Computed values

Formula, Space group, Theory, Remark, Result, experimental value
RuSi₂, Fm3̄m, optB88-vdW, -, density of states within about 0.2 eV of the Fermi energy 0.790 states/eV per atom; mean Fermi speed 5.110 10⁵ m/s, -
8H-ZnS, P63mc, DFT (PBEsol), -, unit-cell parameter a 3.788 angstrom; cell length c 24.77 angstrom; density ρ 4.206 g/cm³; nearest-neighbor distance averaged over all atoms 2.320 angstrom, "a = 3.82, c = 24.96 Å (8H); ZnS (phase not stated): density = 4100 kg/m³ (Ag-activated scintillator)"
Ba₂InNbO₆, P4/mmm, DFT (PBE), doubtful: the gap is so narrow that the bands may be inverted, electron effective mass m* 0.46 m₀, -
1T-PdTe₂, -, DFT (PBEsol), -, density of states within about 0.2 eV of the Fermi energy 0.490 states/eV per atom, -